* palladium, neutral Pd self-interstitial (Pd_i), 27-atom supercell, referenced to the pure elements: GFN1-xTB (tight binding) formation energy 3.56 eV